{"compound": "β-Ga2O3 (space group C2/m) doped with 6.3×10²⁰ cm⁻³ Hf substituting for 1.67% of the Ga", "system": "periodic array of neutral dopants, site beside 6 O, at the undoped r2SCAN lattice, no spin-orbit coupling", "method": "TASK on r2SCAN geometries", "remark": "the same calculation in HSE06 missed its lab check", "optical mass for E ∥ a in the rigid-band model of the undoped crystal at matched electron density [mₑ]": 0.421, "electron optical effective mass along b from the rigid bands of the pristine host at equal carrier density [mₑ]": 0.403, "optical mass m*_opt normal to the ab plane (undoped host, rigid bands, same electron concentration) [mₑ]": 0.396}
{"compound": "the aqueous cleavage of the Si-O bond of Si(OSiH3)2(OH)-OSiH3 (a cluster model of SiO2) by two HF", "system": "3 further explicit waters, etchant at 1 mol/L, its parts already together, associative path", "method": "ωB97M-V/C-PCM//B3LYP-D4", "remark": "this method missed its lab check", "effective activation Gibbs energy at 25 °C (maximum rise above the lowest preceding minimum, reactants included) [kJ/mol]": 72.2, "log10 k (Eyring, per bond, k in s⁻¹, 25 °C, 1 M preassociated etchant)": 0.1}